Calculated properties

r²SCAN gives the cesium rhodium hydride Cs2RhH5 in P4/mmm, tetragonal a mass density of 3.86 g/cc and an atomisation energy per atom of 2.59 eV/atom.
r2SCAN+U gives the potassium copper molybdenum fluoride K2CuMoF6 in P-3m1, trigonal a mass density of 3.68 g/cc and an energy above the convex hull of competing phases of 178 meV/atom.
GGA-PBE gives Cs2CuNbSe4 in Fddd a mass density of 4.32 g/cc, an energy above the convex hull of competing phases of 6 meV/atom and an atomisation energy per atom of 3.81 eV/atom.
r²SCAN gives BeSiO3 in R-3, rhombohedral a mass density of 3.54 g/cc, an energy above the convex hull of competing phases of 259 meV/atom and an atomisation energy per atom of 6.15 eV/atom.
r2SCAN+rVV10 predicts that barium selenide in P63/mmc, hexagonal has a mass density of 5.04 g/cc and an atomisation energy per atom of 4.79 eV/atom. In experiments on BaSe (B1, Fm-3m), the density is 5.02 g/cm³. In experiments on BaSe (Fm-3m), the cohesive energy is 191 kcal/mol, or 4.14 eV per atom (298 K).
r2SCAN+rVV10 predicts that Ta3NbB4S2 in P3m1 has a mass density of 8.99 g/cc, an atomisation energy per atom of 7.23 eV/atom and a D(E_F) of 0.12 per eV per atom.
r²SCAN predicts that CaCo2Ni3 in P6/mmm has a mass density of 6.70 g/cc, an energy above the convex hull of competing phases of 122 meV/atom, an atomisation energy per atom of 4.20 eV/atom and a D(E_F) of 1.39 per eV per atom.
GGA-PBEsol predicts that the uranium titanium antimonide U3TiSb5 in P63/mcm, hexagonal has a mass density of 10.80 g/cc and a D(E_F) of 2.13 per eV per atom.
GGA-PBE gives the sodium niobium oxide NaNbO2 in P63/mmc, hexagonal a mass density of 5.49 g/cc, an energy above the convex hull of competing phases of -53 meV/atom and an atomisation energy per atom of 5.80 eV/atom.
r2SCAN+rVV10 predicts that Sn2AlPO6 in P-31c, trigonal has a mass density of 4.88 g/cc, an energy above the convex hull of competing phases of 134 meV/atom and an atomisation energy per atom of 5.32 eV/atom.
r²SCAN predicts that Co4Be2AlB in I4/mmm has a mass density of 6.81 g/cc, an atomisation energy per atom of 4.71 eV/atom and a D(E_F) of 0.30 per eV per atom.
r2SCAN+U predicts that Rb3Co2O5 in P1 has a mass density of 4.23 g/cc and an energy above the convex hull of competing phases of 41 meV/atom.